gas-phase dissociative ionization e⁻ + AlCl2(OPh) → AlCl(OPh) + Cl⁺ + 2 e⁻ by B2GP-PLYP-D3(BJ)//ωB97X-D3(BJ) (remark: not checked against measurements) → thermochemical threshold energy at 0 K 17.83 eV